First-principles data

We ran HISS on ordered AgInSe0.5S1.5 (space group #6) (remark: doubtful) and found that its computed energy gap is 0.67 eV.